the reaction Al(Me-amd)(CH3)* → Al(Me-amd)* + CH3* on Al-terminated θ-CuAl2(001) precovered with 8.2 N per nm², 1.46 nm² cell, Me-amd: N,N'-dimethylacetamidinate by RPBE//rev-vdW-DF2 (remark: the saddle has no imaginary mode on a rigid slab; the surface itself rearranges; the search may have missed a lower arrangement of the layer; may include a further rebuilding of the surface; it binds differently on the clean surface) => change in transition-state energy from the clean surface, with both energies relative to the gas 0.59 eV
IrCl(ads) → Ir(ads) + Cl(ads) on Si-covered Ir(111) (16.5 Si atoms/nm²), slab cell with a surface area of 1.03 nm² by r2SCAN+rVV10//rev-vdW-DF2 (remark: the same calculation in rev-vdW-DF2 missed its lab check on clean surfaces' barriers; the layer has a lower arrangement that the search missed; the saddle has no imaginary mode on a rigid slab; the surface itself rearranges; counts from the reactant's rearranged layer; the top may be too high, as its layer is in a higher form than the reactant's; the layer is metastable) => change in transition-state energy from the clean surface, with both energies relative to the gas -2.49 eV
reaction RuCp2* → Ru(cyclo[CCHCHCHCH])(Cp)* + H* on Ru(0001) precovered with 3.8 NH per nm², slab cell with a surface area of 1.59 nm² by optB88-vdW//rev-vdW-DF2 (remark: the same calculation in rev-vdW-DF2 missed its lab check on clean surfaces' barriers; it binds differently on the clean surface) => change in transition-state energy from the clean surface, with both energies relative to the gas 0.41 eV
oxygen-assisted abstraction Mo(CO)₆* + O* → Mo(CO)₅* + CO₂* on Mo(110) precovered with 9.1 O per nm², slab cell with a surface area of 1.75 nm² by RPBE//rev-vdW-DF2 (remark: the barrier may be too high, as the path starts above the reactants' lowest state; the saddle has no imaginary mode on a rigid slab; the clean surface's cell may differ in width) => change in transition-state energy from the clean surface, with both energies relative to the gas 3.21 eV